First-principles data

We ran hybrid DFT (HSE06) on Mo_Ti (site 2 of 2) in Ti₃GaO in Cmcm (1 in every 18 substituted) and found that its substitution energy is 1.4 eV. When As_Te in ordered Mg₀.₅Cd₀.₅S₀.₇₅Te₀.₂₅ in R3m (1 in every 4 substituted) is calculated with r2SCAN+D3(BJ) (remark: doubtful: it includes the strain energy of another functional's geometry), the substitution energy is 1.6 eV. When Pb_Si (site 1 of 2) in Pt₂Si (diplatinum silicide) in P31m (1 in every 9 substituted) is calculated with PET-OMat-S (machine-learned potential), the substitution energy is 3.2 eV. We ran DFT (LDA) on Sb_Sn (site 4 of 4) in Au₂InSn₃ in P6̄m2 (1 in every 18 substituted) (remark: doubtful: it includes the strain energy of another functional's geometry) and found that its substitution energy is 0.3 eV. When Ga_Al in Ta₂Co₂Al in P4/mbm (1 in every 6 substituted) is calculated with SevenNet-l3i5 (machine-learned potential) (remark: doubtful: it relaxed to a cell whose proportions differ from the given one's by over 8%), the substitution energy is 0.3 eV. We ran MACE-MPA-0 (machine-learned potential) on Zn_Al in HfAlC₂ in P4/mmm (1 in every 8 substituted) and found that its substitution energy is 1.9 eV. We ran hybrid DFT (HSE06) on Nb_Zr in Hf₂Zr₂Al₃ in P6/mmm (1 in every 12 substituted) (remark: doubtful: it includes the strain energy of another functional's geometry) and found that its substitution energy is 0.7 eV. We ran r2SCAN+SOC on Zr_Nb in NbVGe₂Sb₂ in P4mm (1 in every 4 substituted) and found that its substitution energy is -0.7 eV. When Cd substituting for Li in Li2CuAs in P-3m1 (1 in 36) is calculated with DFT (r2SCAN), the substitution energy is 1.9 eV. When Bi_Se (next to 1 Ta and 2 W) in Ta₂NbWSe₈ in Pmm2 (1 in every 16 substituted) is calculated with r2SCAN-L (remark: doubtful: it includes the strain energy of another functional's geometry), the substitution energy is 2.1 eV. When S_O (site 8 of 8) in ordered Mg₀.₂₅Zn₀.₇₅WO₄ in P2 (1 in every 32 substituted) is calculated with r2SCAN+D3(BJ)-ATM, the substitution energy is 3.7 eV. When In_Al in SrAl₂Se₄ in Cccm (1 in every 16 substituted) is calculated with DFT (PBEsol), the substitution energy is 1.1 eV. When Zn_Ag (site 1 of 2) in Ag₂HgBr₂I₂ in C2 (1 in every 10 substituted) is calculated with BEEF-vdW (remark: doubtful: it includes the strain energy of another functional's geometry), the substitution energy is -0.2 eV. We ran hybrid DFT (HSE06) on Zr substituting for Sc (next to 5 As and 1 Te) in Sc4As3Te in Cmmm (1 in 16) (remark: doubtful: it includes the strain energy of another functional's geometry) and found that its substitution energy is 0.8 eV. We ran N12 on Ru substituting for Ga in Heusler Co2MnGa in Fm-3m (1 in 8) (remark: doubtful: it includes the strain energy of another functional's geometry) and found that its substitution energy is 2.3 eV. When Ta_Ti (14-fold site) in TiW in I4/mmm (1 in every 16 substituted) is calculated with DFT (r2SCAN), the substitution energy is -0.1 eV. We ran DFT (r2SCAN) on As substituting for S in AgCuHgGeS4 in I-4 (1 in 16) and found that its substitution energy is 1.2 eV. When Si substituting for Bi in KBiO2 in C2/c (1 in 8) is calculated with r2SCAN+rVV10, the substitution energy is -2.8 eV. When Cu_Ni (site 2 of 2) in Ni₃GeS₂Se₂ in C2 (1 in every 12 substituted) is calculated with DFT (PBEsol), the substitution energy is 0.1 eV. When Sb substituting for Si (5-fold site) in CaCu4Si3 in P4/mmm (1 in 12) is calculated with DFT (PBEsol), the substitution energy is 0.2 eV. We ran DFT (PBEsol) on Ti substituting for V in HfVGa in Imma (1 in 12) (remark: doubtful: it relaxed to a cell whose proportions differ from the given one's by over 8%) and found that its substitution energy is 0.0 eV. We ran DFT (LDA) on Sb_Ge in Ag₂FeGeSe₄ in Pm (1 in every 4 substituted) (remark: doubtful: it includes the strain energy of another functional's geometry) and found that its substitution energy is 0.5 eV. We ran hybrid DFT (HSE06) on Si substituting for Sb (site 1 of 3) in In2Al2PSb3 in Pm (1 in 12) (remark: doubtful) and found that its substitution energy is 0.9 eV. When P_Se in Ti₅Se₄ in I4/m (1 in every 12 substituted) is calculated with DFT (r2SCAN), the substitution energy is 0.3 eV.